With DFT-r2SCAN, we obtain for GaAlN₂(110) (Pmc2₁, #26) (GaAlN₂-terminated, with GaAlN₂ beneath) a surface energy σ of 2.14 J/m2.
Calculations on La₂Rh₂In(201) (P4/mbm, #127) (Rh-terminated, with La beneath) with DFT-r2SCAN yield a surface energy σ of 0.88 J/m2.
Calculations on Ba₃SnP₃(100) (P2₁/c, #14) (Ba-terminated, with SnP beneath) with r2SCAN+rVV10 yield a surface energy σ of 0.81 J/m2.
With DFT-r2SCAN, we obtain for α-trilithium hexahydroaluminate(01-12) (LiH₂-terminated, with Li beneath) a surface energy σ of 0.47 J/m2.
Calculations on Ba₃Ga₄Si₂(100) (C2/m, #12) (terminated by a half layer of Ba, with Ga and Si beneath) with DFT-r2SCAN yield a surface energy σ of 0.81 J/m2.
Calculations on Ba₂TmInSe₅(010) (Cmc2₁, #36) (Se-terminated, with InSe beneath) with r2SCAN+rVV10 yield a surface energy σ of 0.52 J/m2.
With DFT-r2SCAN, we obtain for Er₃CuSiS₇(10-10) (P6₃, #173) (S-terminated, with S and Er beneath) a surface energy σ of 0.68 J/m2.
Calculations on Ti₄AlBi₂(110) (I4/mcm, #140) (terminated by a half layer of Bi, with 2 Ti beneath) with DFT-r2SCAN yield a surface energy σ of 0.87 J/m2.
Calculations on Y₄AsTe₂Se(111) (P2/m, #10) (terminated by 2 Y, with AsTe₂Se beneath) with r2SCAN+rVV10 yield a surface energy σ of 0.71 J/m2.
With r2SCAN+rVV10, we obtain for PtGeSeS₂(001) (C2/m, #12) (S-terminated, with Ge beneath) a surface energy σ of 0.16 J/m2.
Calculations on Y₅Ge₃(10-11) (P6₃/mcm, #193) (terminated by a half layer of Y, with Ge beneath) with DFT-r2SCAN yield a surface energy σ of 1.35 J/m2.
With r2SCAN+rVV10, we obtain for K₃BAs₂(110) (C2/c, #15) (As-terminated, with K beneath) a surface energy σ of 0.42 J/m2.